DFT results

monoclinic TaPt3S2Se6 in Pm, -1% isotropic strain within the (010) plane
functional: PBE+D3(BJ)
longest distance from Se to its first shell of neighbours: 3.100 Å
strain normal to the (010) plane: 0.472 %